Cu3TaSe2S2 (space group No. 35); r2SCAN (remark: doubtful: it includes the strain energy of another functional's geometry); energy relative to the composition-weighted average of Cu3TaS4 and Cu3TaSe4 in their P-43m forms: -2.959 meV per atom